Simulation summary

6-atom Ru cluster on the β-Si₃N₄(101̄0) surface with NH₂ and NH groups at 4.5 and 4.5 per nm², respectively, unreacted with the surface
functional: HSE06+D3(BJ)//r2SCAN+rVV10
remark: the same calculation in r2SCAN+rVV10 missed its lab check; the flat form isn't level
energy of the heaped or upright form relative to the flat-lying form: -2.24 eV

4-atom Pd nanocluster on the (101) face of α-cristobalite SiO₂ carrying 2.4 Me3SiO groups/nm² and 2.4 OH groups/nm², unreacted with the surface
functional: HSE06+D3(BJ)//r2SCAN+rVV10
remark: the same calculation in r2SCAN+rVV10 missed its lab check; may include a change of the surface itself; an atom lies within the surface; the flat form isn't level
energy of the heaped or upright form relative to the flat-lying form: -0.40 eV